{"compound": "CdInPTe", "space_group": "R3m", "method": "r2SCAN+rVV10", "density [g/cm³]": 5.42, "energy above competing phases [meV/atom]": 67, "cohesive energy [eV/atom]": 2.87}
{"compound": "Zn3TeSe2", "space_group": "Cc", "method": "r2SCAN+rVV10", "density [g/cm³]": 5.50, "energy above competing phases [meV/atom]": 14, "cohesive energy [eV/atom]": 2.88}
{"compound": "RbBa3Hf3O8F3", "space_group": "P4/nmm", "method": "r2SCAN+rVV10", "density [g/cm³]": 7.40, "energy above competing phases [meV/atom]": 16, "cohesive energy [eV/atom]": 6.68}
{"compound": "La2Pd6Si", "space_group": "Immm", "method": "DFT (r2SCAN)", "density [g/cm³]": 9.25, "energy above competing phases [meV/atom]": 15, "cohesive energy [eV/atom]": 5.01, "states at Fermi level [per eV per atom]": 0.24}
{"compound": "Ca2YB2N4Cl", "space_group": "P-3m1", "method": "DFT (r2SCAN)", "density [g/cm³]": 2.91, "energy above competing phases [meV/atom]": 47, "cohesive energy [eV/atom]": 5.79}
{"compound": "Pd7Te2", "space_group": "R-3", "method": "DFT (LDA)", "density [g/cm³]": 11.60, "energy above competing phases [meV/atom]": 12, "states at Fermi level [per eV per atom]": 0.42}
{"compound": "NaScSiO4", "space_group": "Pnma", "method": "DFT (r2SCAN)", "density [g/cm³]": 3.26, "energy above competing phases [meV/atom]": -10, "cohesive energy [eV/atom]": 6.18}
{"compound": "Cu13Ta6Nb6O36", "space_group": "C2/m", "method": "DFT (r2SCAN)", "density [g/cm³]": 6.03, "energy above competing phases [meV/atom]": 60, "cohesive energy [eV/atom]": 6.07, "states at Fermi level [per eV per atom]": 0.17}
{"compound": "LaRhAsO", "space_group": "P4/nmm", "method": "DFT (r2SCAN)", "density [g/cm³]": 7.56, "energy above competing phases [meV/atom]": -98, "cohesive energy [eV/atom]": 5.94, "states at Fermi level [per eV per atom]": 0.38}
{"compound": "Na5PS4Br2", "space_group": "Amm2", "method": "r2SCAN+rVV10", "density [g/cm³]": 2.44, "energy above competing phases [meV/atom]": 59, "cohesive energy [eV/atom]": 3.29}
{"compound": "ZrTa2Tl", "space_group": "Cmcm", "system": "no spin", "method": "DFT (r2SCAN)", "density [g/cm³]": 12.60, "cohesive energy [eV/atom]": 5.88, "states at Fermi level [per eV per atom]": 1.02}
{"compound": "ordered ScAs0.5P0.5", "space_group": "Fd-3m", "method": "DFT (r2SCAN)", "density [g/cm³]": 4.14, "energy above competing phases [meV/atom]": 3, "cohesive energy [eV/atom]": 5.22, "states at Fermi level [per eV per atom]": 0.11}
{"compound": "NiSn(OH)6", "space_group": "P21", "method": "r2SCAN+U", "density [g/cm³]": 4.15, "energy above competing phases [meV/atom]": -1}
{"compound": "BiHf2Ti9O24", "space_group": "P2", "method": "hybrid DFT (HSE06)", "density [g/cm³]": 5.88, "energy above competing phases [meV/atom]": 61}
{"compound": "Cu(HSO4)2", "space_group": "P2_1/c", "method": "r2SCAN+U+rVV10", "density [g/cm³]": 3.02, "energy above competing phases [meV/atom]": 3}
{"compound": "Hf7Pd8Sn4Sb4", "space_group": "I-4m2", "method": "r2SCAN+rVV10", "density [g/cm³]": 10.24, "energy above competing phases [meV/atom]": 9, "cohesive energy [eV/atom]": 5.43}